Calculations on tricarbonyl(trimethylenemethane)ruthenium adsorbed on a full inhibitor layer of aniline (bound by aniline → C6H6N* + ½ H2; 2.0 per nm²) on bare Co(0001) (1.47 nm² cell) with r2SCAN+rVV10 (remark: not checked against measurements; it binds more strongly between the inhibitors; the inhibitors move aside, over an unknown barrier) yield a molecular adsorption energy (negative if bound) of -0.68 eV.

Calculations on an ordered monolayer of the carboxylic acid C3H6O2 (R-COOH → RCOO* + ½ H2, R = ethyl) on bare Cu(111) with optB88-vdW on rev-vdW-DF2 geometries (remark: not checked against measurements; a small difference, which magnifies errors) yield a reaction energy ΔE_r per molecule inserted into the monolayer (from 3.64 to 4.55 molecules/nm², negative if downhill) of -1.3 eV and a reaction energy ΔE_r per molecule inserted into the monolayer (from 4.55 to 5.21 molecules/nm², negative if downhill) of -0.5 eV.

With LAK on r2SCAN geometries, we obtain for an O atom (bonded to 1 In, 1 Ga and 1 Zn at 1.86 to 2.10 Å) in amorphous oxide with a metal composition of In:Ga:Zn = 2:1:1 (pristine, quenched model 3) (remark: such values missed their lab check; a learned potential made the glass) an electric quadrupole coupling constant C_Q of the O-17 nucleus of 4.84 MHz.

Calculations on oxygen vacancy (V_O) in low-density amorphous InGaZnO4 (ρ = 5.53 g/cm³) (model 7 (168 atoms/cell)) with HSE06 (relaxed in HSE06) + transition-state theory with r2SCAN prefactors (remark: a learned potential made the glass; not checked against measurements) yield an E_a(D) of the defect (q = +2, 100–400 °C) of 1.69 eV and a common logarithm of the pre-exponential diffusion constant D₀ in cm² s⁻¹, charge state +2, 100 to 400 °C of -0.8.

With RPBE on PBEsol geometries, we obtain for the W vacancy at the 1/2⟨111⟩ 71° mixed dislocation in W (Im-3m) (Burgers vector 1/2⟨111⟩, line along ⟨111⟩, glide plane (110), one defect per 8.2 Å of line) (remark: the same calculation in r2SCAN missed its lab check) a defect–dislocation binding energy, positive for attraction of 1.93 eV.

With r2SCAN molecular dynamics, we obtain for a recoiling N atom in AlN (P63mc) (wurtzite structure, bonded to 4 Al, 192-atom cell at 0 K, kicked about 3° off the line of one of its bonds, towards that neighbour, 3° from pointing at a bonded neighbour, 71° from the c axis, on a line that passes 0.1 Å from the Al atom 1.9 Å ahead) (remark: not checked against measurements) a stored energy of the relaxed damage for a recoil energy of 39.1 eV of 11.65 eV and a stored energy of the relaxed damage for a recoil energy of 42.8 eV of 11.65 eV.

Calculations on the reaction Ru(acac)* + O* → Ru* + CH3C(O)2CHC(CH3)O* on Ru(10-15) (acac: acetylacetonate) with rev-vdW-DF2 (remark: this method missed its lab check; a much lower path may exist) yield an activation barrier with respect to the separately adsorbed reactants of 2.48 eV.

With HSE06//r2SCAN+rVV10, we obtain for OH-covered m-HfO2(001) with 7.6 nm⁻² bridge-bonded OH, after one-for-one Cl-for-OH exchange of 3.8 OH nm⁻² (cell area 1.05 nm²) a valence band edge of the slab, referenced to the vacuum level of -8.20 eV and an E_CBM − E_vac of the slab of -2.72 eV.

Calculations on gaseous HfH3Cl⁺ (doublet, rearranged, cation of: chlorotrihydridohafnium) with ωB97X-D3(BJ) yield a zero-point vibrational energy (ZPVE) of 0.582 eV, an ω_min (harmonic) of 100 1/cm and a largest harmonic wavenumber of 4070 1/cm.

Calculations on a C atom (bonded to 3 H and C) of intact adsorbed EtOH on clean NiSi(010) (Pnma setting, b the shortest axis) (0.89 nm⁻² coverage) with r2SCAN+rVV10 (remark: the thin slab distorts; the surface is metastable, as it has a lower form) yield a d(C–H) of 1.09 Å, a C–C bond length of 1.50 Å and a height above the topmost non-hydrogen atom of the adsorbate-free surface of 3.4 Å.

With PBEsol on HSE06 geometries, we obtain for Ge_{N} in GaN (gallium(III) nitride) (charge 0, spin 1/2, about C1 symmetry, nucleus: Ga with 3 N at 1.93 to 1.96 Å and 1 Ge at 2.26 Å, 2.26 Å from the atom with the most spin) a ⁶⁹Ga quadrupole coupling constant of 10.2 MHz and a site spin magnetisation (Voronoi-cell integration) of 0.038 electrons.

With RPBE//rev-vdW-DF2, we obtain for O2 on Al/Rh-terminated RhAl(110) (remark: the same calculation in rev-vdW-DF2 missed its lab check; some starts fell apart, so it may be short-lived) an adsorption energy E_ads (negative = bound) of -0.70 eV and a formation energy with H2O(g) and H2(g) as reference states of 4.02 eV.